Computed values

r²SCAN+rVV10 shifted to the HSE06 gap run on tetragonal Cs₂TaAt₆ (I4/mmm) finished: refractive index at 589 nm (across c) = 2.66, refractive index at 589 nm (along c) = 3.13
r²SCAN shifted to the HSE06 gap run on rhombohedral CuPO₃ (R3̄) finished: refractive index at 589 nm (across c) = 1.67, refractive index at 589 nm (along c) = 1.71